DFT results

| Formula | Symmetry | Case | Method | Remark | Result |
|---|---|---|---|---|---|
| 4H-SiC | P6₃mc | defect pair of a silicon vacancy and a sulfur-for-carbon substitution (V_{Si}–S_{C}), at the h site of C and the k site of Si, spin moment 2 μB in charge state 0 and 1 μB in charge state -1 | HISS | the spin is unsure; such values missed their lab check | reorganisation energy λ for q = 0, starting at the q = -1 equilibrium geometry 0.45 eV; Huang–Rhys factor in charge state 0, starting from the geometry of charge state -1 6.2; effective mode energy in charge state 0, one-dimensional 0/-1 configuration coordinate 67 meV; reorganisation energy λ for q = -1, starting at the q = 0 equilibrium geometry 0.45 eV; Huang–Rhys factor in charge state -1, starting from the geometry of charge state 0 6.0; effective mode energy in charge state -1, one-dimensional 0/-1 configuration coordinate 69 meV |
| monoclinic HfO₂ | P2₁/c | defect pair of a hafnium vacancy and a tungsten-for-hafnium substitution (V_{Hf}–W_{Hf}), net magnetization 0 μB (q = 0), 1 μB (q = -1) | r2SCAN | one charge is never the lowest (negative U); such values missed their lab check | reorganisation energy λ for q = -1, starting at the q = 0 equilibrium geometry 3.30 eV |
| beta-Ga₂O₃ | C2/m | phosphorus-for-oxygen substitution (P_{O}), at the O site with 3 Ga neighbors (average distance 1.91 Å), spin moment 0 μB in the +3 charge state and 1 μB in the +2 charge state, with the +3 charge state in a metastable structure | DD-r²SCAN | it has rearranged away from the named sites; a lower electronic state was found; one charge is never the lowest (negative U); from an extrapolated curve; such values missed their lab check | reorganisation energy λ for q = +2, starting at the q = +3 equilibrium geometry 2.21 eV |
| Ge | - | defect pair of a substitutional sulfur impurity and a substitutional boron impurity (S_{Ge}–B_{Ge}), net magnetization 0 μB (q = +1), 1 μB (q = 0) | DD-r²SCAN | such values missed their lab check | reorganisation energy λ for q = +1, starting at the q = 0 equilibrium geometry 0.24 eV; Huang–Rhys factor in charge state +1, starting from the geometry of charge state 0 17; effective mode energy in charge state +1, one-dimensional +1/0 configuration coordinate 14 meV; reorganisation energy λ for q = 0, starting at the q = +1 equilibrium geometry 0.09 eV; Huang–Rhys factor in charge state 0, starting from the geometry of charge state +1 7.0; effective mode energy in charge state 0, one-dimensional +1/0 configuration coordinate 13 meV |